Formula, Space group, System, Theory, Result
Ni₂Al₃, P3̄m1, Fe_Ni, optB86b-vdW on r²SCAN geometries, μ(Fe) 0 Bohr magnetons
Ta₂AlC, P6₃/mmc, interstitial iron (Feᵢ) diffusion, r2SCAN, magnetic moment of Fe in the lowest-energy state 1.93 Bohr magnetons; ground-state relaxation volume 9.1 Å3; closest Fe-Al contact in the lowest-energy structure 2.24 Å; closest Fe-Ta contact in the lowest-energy structure 2.60 Å
IrAl, Pm3̄m, Fe_Ir, RPBE on r²SCAN geometries, μ(Fe) 0.65 Bohr magnetons
Ti₂AlC, P6₃/mmc, interstitial iron (Feᵢ) diffusion, r2SCAN, transition-state iron magnetic moment 2.51 Bohr magnetons; defect relaxation volume in the saddle-point configuration 9.0 Å3; closest Fe-Al contact in the saddle-point configuration 2.27 Å; closest Fe-Ti contact in the saddle-point configuration 2.51 Å
WN, Pm3̄m, Fe_W, PBEsol on r²SCAN geometries, μ(Fe) 0 Bohr magnetons
Ta₂C, P3̄m1, Fe_C, RPBE on r²SCAN geometries, μ(Fe) 0 Bohr magnetons